DFT results

Within r²SCAN+rVV10, thallium cerium neptunium sulfide (Tl3CeNp3S8) (R-3m) is found to have a density of states at the Fermi level with spin-orbit coupling of 0.78 per eV per atom.

titanium niobium sulfide (TiNbS4) (P2/m) was studied in r²SCAN+rVV10, where its modulus of elasticity in shear equals 23.9 GPa, its Young's modulus of elasticity equals 60.8 GPa, its Poisson coefficient equals 0.27, its density equals 3.74 g/cc, its K equals 35.2 GPa and its universal elastic anisotropy index equals 11.

Within r²SCAN+rVV10, C10H16N2O8 (P-1) is found to have a minimum hydrogen–nitrogen bond distance d_min of 1.03 Å, a minimum hydrogen–oxygen bond distance d_min of 1.05 Å, a minimum carbon–hydrogen bond distance d_min of 1.08 Å and a minimum carbon–oxygen bond distance d_min of 1.23 Å.

Within r²SCAN shifted to the HSE06 gap, strontium titanium nitride (Sr4TiN4) (P-1) is found to have a computed E_onset − E_g of 0.40 eV, an absorption threshold for vertical transitions at α = 10 μm⁻¹ of 3.04 eV, a direct optical absorption coefficient α at λ = 589 nm of 0.00 per μm and a limiting efficiency of a 0.5-micrometre-thick solar cell based on the direct absorption spectrum of 12.9 %.